Simulation summary

InSn2Te4 [I-42d], (110) surface, 11.1 Å film
functional: PBEsol
average distance from each atom to its closest neighbor: 2.854 angstrom
z_max − z_min of the slab's atomic positions: 10.30 angstrom
shortest interatomic distance: 2.801 angstrom

ZrICl [C2/m], freestanding sheet, 1-layer-thick film
functional: HSE06+D3
average distance from each atom to its closest neighbor: 2.742 angstrom
thickness d from the bottommost to the topmost atom: 4.429 angstrom
cell length a: 3.552 angstrom
lattice parameter b: 6.380 angstrom

Cd₄S₃Se [Pmn2₁], (0 1 0) face, film thickness 14.4 Å
functional: HSE06
average distance from each atom to its closest neighbor: 2.522 angstrom
z_max − z_min of the slab's atomic positions: 12.73 angstrom
shortest interatomic distance: 2.418 angstrom

Ti₆CN₂ [P4₂/mnm], (0 0 1) face, film thickness 18.2 Å
functional: r²SCAN
average distance from each atom to its closest neighbor: 2.044 angstrom
z_max − z_min of the slab's atomic positions: 16.65 angstrom
shortest interatomic distance: 1.904 angstrom

Hf₂YN₃ [P3̄m1], (112̄0) face, film thickness 9.7 Å
functional: r²SCAN
average distance from each atom to its closest neighbor: 2.200 angstrom
z_max − z_min of the slab's atomic positions: 8.866 angstrom
shortest interatomic distance: 2.085 angstrom

In₂Au₅Sb₂ [P3̄m1], (112̄0) face, film thickness 8.2 Å
functional: r²SCAN
average distance from each atom to its closest neighbor: 2.754 angstrom
z_max − z_min of the slab's atomic positions: 6.479 angstrom
shortest interatomic distance: 2.711 angstrom

NiGaO3 [R-3], (001) surface, 8.8 Å film
functional: PBEsol
average distance from each atom to its closest neighbor: 1.871 angstrom
z_max − z_min of the slab's atomic positions: 6.745 angstrom
shortest interatomic distance: 1.804 angstrom

In₃Ag₂ [P4/mbm], (1 0 0) face, film thickness 7.5 Å
functional: r²SCAN
average distance from each atom to its closest neighbor: 2.865 angstrom
z_max − z_min of the slab's atomic positions: 5.688 angstrom
shortest interatomic distance: 2.774 angstrom

NbO₂ (niobium dioxide) [P2₁/c], (0 0 1) face, film thickness 5.1 Å
functional: r²SCAN
average distance from each atom to its closest neighbor: 1.909 angstrom
z_max − z_min of the slab's atomic positions: 4.383 angstrom
shortest interatomic distance: 1.836 angstrom

NiTiSi₂, (100)-oriented slab, slab thickness of about 11 Å, indexed in the ordered cell, Ti atoms nearest the surface replaced with Zr
functional: PBEsol
average distance from each atom to its closest neighbor: 2.410 angstrom
thickness d from the bottommost to the topmost atom: 9.169 angstrom
nearest-neighbour distance from a substitution site to the rest of the slab: 2.686 angstrom

rhombohedral lanthanum cobalt manganite, (112̄0) face, film thickness 8.2 Å
functional: r²SCAN
average distance from each atom to its closest neighbor: 1.978 angstrom
z_max − z_min of the slab's atomic positions: 7.489 angstrom
shortest interatomic distance: 1.812 angstrom

NbWS3Se [P21/m], sheet, 1 layer
functional: r²SCAN+D3(BJ)
average distance from each atom to its closest neighbor: 2.437 angstrom
thickness d from the bottommost to the topmost atom: 3.249 angstrom
cell length a: 3.298 angstrom
lattice parameter b: 5.718 angstrom

Au₂RbAsS₄ [I222], (1 0 0) face, film thickness 9.3 Å
functional: HSE06
average distance from each atom to its closest neighbor: 2.379 angstrom
z_max − z_min of the slab's atomic positions: 9.217 angstrom
shortest interatomic distance: 2.188 angstrom

CaSb₂F₁₂ [C2], freestanding sheet, 2-layer stack
functional: r²SCAN+D3(BJ)
average distance from each atom to its closest neighbor: 1.920 angstrom
thickness d from the bottommost to the topmost atom: 16.59 angstrom
mean interlayer d-spacing: 9.520 angstrom

WO₂ (tungsten dioxide) [Fm3̄m], (1 1 0) face, film thickness 13.8 Å
functional: r²SCAN
average distance from each atom to its closest neighbor: 2.059 angstrom
z_max − z_min of the slab's atomic positions: 12.40 angstrom
shortest interatomic distance: 2.002 angstrom

ZnNiRhHf [I4̄m2], (1 0 0) face, film thickness 10.1 Å
functional: r²SCAN
average distance from each atom to its closest neighbor: 2.608 angstrom
z_max − z_min of the slab's atomic positions: 8.417 angstrom
shortest interatomic distance: 2.527 angstrom